Crystal, System, Functional, Remark, Result
"gas-phase reaction of the precursor Rh(hfac)(CO) with the co-reactant SiH₂Cl₂, giving Rh(SiH₂Cl)(hfac)Cl(CO) by oxidative addition", hfac: hexafluoroacetylacetonate, r2SCAN-D4//ωB97X-D3(BJ), the same calculation in ωB97M-V missed its lab check on transition metals' reaction enthalpies, reaction enthalpy at 298 K -130.0 kJ/mol
OH-terminated α-cristobalite SiO₂(101) with 4.9 single Si-OH groups per nm², "band of the bend of OH bonded to Si (mixed with the Si-O stretch of OH bonded to Si; motion of the slab's own bonds; one mode per cell) at the reacting site before the step O-SiMe3* + SiH(NMe2)3 → O-SiH(NMe2)2* + SiMe3(NMe2) (earlier: SiMe3(NMe2) binds at O-H and loses NMe2 as HNMe2), cell area 1.6 nm²", r2SCAN+rVV10, -, share of the named motion in the band 63 %
wurtzite aluminum nitride, "Ni replacing Al (Ni_Al), charge 0, spin 3/2, about C3v symmetry, nucleus: Ni with 4 N at 1.93 to 1.95 Å, part of the defect and with the most spin", DD-PBE0 on HSE06 geometries, -, net spin on the atom (in its Voronoi cell) 1.967 electrons
gas-phase oxidative addition RhCp + H2S → RhHCp(SH), -, ωB97X-D3(BJ), spin-contaminated, "activation entropy at 298 K and 1 bar (from separated reactants, singlet path) -132.2 J/(mol K); zero-point contribution to the activation enthalpy (from separated reactants, singlet path) 2.6 kJ/mol"
"single Ca atom on S-deficient freestanding monolayer 1T-PtS₂, with a closest pair of S atoms removed from the top and bottom surfaces", -, HSE06+rVV10 on r2SCAN+rVV10 geometries, the same calculation in r2SCAN+rVV10 missed its lab check; the empty opening is metastable, "binding energy (at its deepest site, against the free atom, positive if bound) 5.11 eV; energy relative to the free atom (at the transition state for passing through) -2.70 eV; energy relative to an adatom on the pristine sheet (at its deepest site) -2.23 eV; energy relative to an adatom on the pristine sheet (at the transition state for passing through) 0.18 eV"
one H₂ molecule on pristine freestanding 1L 1H-WS₂, -, r2SCAN+rVV10, "r2SCAN+rVV10 missed its lab check on the few such cases measured; bonds of the sheet break open; one such state, which may not be the lowest", energy relative to the free gas (dissociated and chemisorbed) 2.95 eV
LaAlO₃ in the amorphous state, "one H2 molecule, at one cell's bottleneck, in a ring of 2 Al, 2 La and 4 O atoms, centred 1.13 Å from the nearest atom of the undisturbed glass, closest contact H to O 1.87 Å, at the transition state", r2SCAN+rVV10, "a learned potential made the glass; bonds of the glass change; for the intact gas, which may also react with the glass", harmonic wavenumber of the guest with the glass held still (highest mode) 4100 cm-1; harmonic wavenumber of the guest with the glass held still (2nd highest mode) 1050 cm-1; harmonic wavenumber of the guest with the glass held still (3rd highest mode) 790 cm-1; harmonic wavenumber of the guest with the glass held still (4th highest mode) 760 cm-1; harmonic wavenumber of the guest with the glass held still (5th highest mode) 510 cm-1
chd(ads) → cyclo[CH₂CHCHCHCHCH](ads) + H(ads) on CO-precovered Ru(0001) (7.9 CO per nm²), "1.02 nm² cell, chd: 1,3-cyclohexadiene", rev-vdW-DF2, this method missed its lab check on clean surfaces' barriers, "activation barrier from the adsorbed reactant 0.04 eV; energy of the transition state less that on the clean surface, both relative to the gas 0.66 eV"